Relaxed structures from a DFT study of the reaction MoH2Cp2* → MoHCp2* + H* on Si-terminated tetragonal MoSi2(112) precovered with 6.1 Cl per nm²

They can include metastable forms and reference structures, such as a clean host or a free molecule. Learned potentials proposed many of the starting structures, and made any amorphous part.

A slab (Cl10Mo32Si80), relaxed in rev-vdW-DF2 with the first 64 atoms held:
122
Lattice="12.8556 0 0 -0.0108 12.8556 0 0 0 27.5" pbc="T T F"
Si 0.033 0.033 6
Si 6.461 0.033 6
Si 3.244 3.247 6
Si 9.672 3.247 6
Si 0.028 6.461 6
Si 6.456 6.461 6
Si 3.239 9.675 6
Si 9.667 9.675 6
Si 4.03 0.817 6.673
Si 10.458 0.817 6.673
Si 0.814 4.031 6.673
Si 7.242 4.031 6.673
Si 4.025 7.245 6.673
Si 10.453 7.245 6.673
Si 0.808 10.459 6.673
Si 7.236 10.459 6.673
Mo 1.63 1.631 7.321
Mo 8.058 1.631 7.321
Mo 4.841 4.845 7.321
Mo 11.269 4.845 7.321
Mo 1.624 8.059 7.321
Mo 8.052 8.059 7.321
Mo 4.836 11.273 7.321
Mo 11.263 11.273 7.321
Si 5.657 2.445 7.968
Si 12.085 2.445 7.968
Si 2.44 5.659 7.968
Si 8.868 5.659 7.968
Si 5.652 8.873 7.968
Si 12.079 8.873 7.968
Si 2.435 12.087 7.968
Si 8.863 12.087 7.968
Si 0.015 0.015 8.641
Si 6.443 0.015 8.641
Si 3.226 3.229 8.641
Si 9.654 3.229 8.641
Si 0.01 6.443 8.641
Si 6.438 6.443 8.641
Si 3.221 9.657 8.641
Si 9.649 9.657 8.641
Mo 4.042 0.829 9.289
Mo 10.47 0.829 9.289
Mo 0.826 4.043 9.289
Mo 7.253 4.043 9.289
Mo 4.037 7.257 9.289
Mo 10.465 7.257 9.289
Mo 0.82 10.471 9.289
Mo 7.248 10.471 9.289
Si 1.642 1.643 9.937
Si 8.069 1.643 9.937
Si 4.853 4.857 9.937
Si 11.281 4.857 9.937
Si 1.636 8.071 9.937
Si 8.064 8.071 9.937
Si 4.847 11.285 9.937
Si 11.275 11.285 9.937
Si 5.639 2.427 10.609
Si 12.066 2.427 10.609
Si 2.422 5.641 10.609
Si 8.85 5.641 10.609
Si 5.633 8.855 10.609
Si 12.061 8.855 10.609
Si 2.417 12.069 10.609
Si 8.845 12.069 10.609
Mo 0.027 0.037 11.249
Mo 6.445 0.02 11.249
Mo 3.229 3.248 11.241
Mo 9.671 3.23 11.257
Mo 6.441 6.431 11.255
Mo 0.027 6.455 11.261
Mo 3.222 9.66 11.263
Mo 9.66 9.651 11.254
Si 7.233 10.454 11.845
Si 10.455 0.82 11.87
Si 4.043 0.854 11.894
Si 7.229 4.024 11.865
Si 0.762 4.098 11.882
Si 4.01 7.239 11.865
Si 10.462 7.216 11.862
Si 0.828 10.441 11.984
Si 1.68 1.491 12.57
Si 4.82 4.815 12.616
Si 8.067 1.62 12.727
Si 1.613 8.044 12.691
Si 8.034 8.062 12.712
Si 4.853 11.265 12.736
Si 11.269 11.264 12.681
Si 11.278 4.818 12.807
Mo 5.647 8.859 13.11
Mo 8.828 12.047 13.121
Mo 5.635 2.413 13.157
Mo 12.033 2.375 13.202
Mo 2.477 5.619 13.236
Mo 8.82 5.613 13.157
Mo 11.991 8.832 13.174
Mo 2.436 12.05 13.173
Si 6.52 0.033 13.83
Si 9.69 3.188 13.816
Si 6.512 6.428 13.828
Si 12.638 6.527 13.844
Si 3.295 9.498 13.824
Si 9.608 9.728 13.832
Si 0.045 12.801 13.811
Si 1.56 3.311 13.996
Si 10.148 7.351 14.335
Si 10.587 0.455 14.468
Si 4.165 0.585 14.487
Si 3.837 3.573 14.527
Si 7.392 3.712 14.494
Si 4.273 7.058 14.48
Si 7.144 10.444 14.45
Si 1.753 10.85 15.155
Cl 12.791 9.664 15.443
Cl 1.198 6.161 15.452
Cl 0.074 2.982 15.598
Cl 4.224 7.374 16.549
Cl 7.148 10.416 16.541
Cl 10.568 0.547 16.558
Cl 4.388 0.595 16.564
Cl 7.498 3.829 16.577
Cl 3.893 3.957 16.577
Cl 2.261 10.899 17.146
